Simulation summary

Within r2SCAN+rVV10, H2O adsorbed on a full inhibitor layer of (diethylamino)trimethylsilane (bound by SiMe3(NEt2) → SiC7H18N* + ½ H2; 1.9 per nm²) on Ru (0001), bare (1.57 nm² cell) (remark: includes a rearrangement of the surface) is found to have a d(H_ads–Ru_surf), shortest of 2.70 Å and a net molecular charge in the adsorbed state (Bader partitioning) of -0.07 e.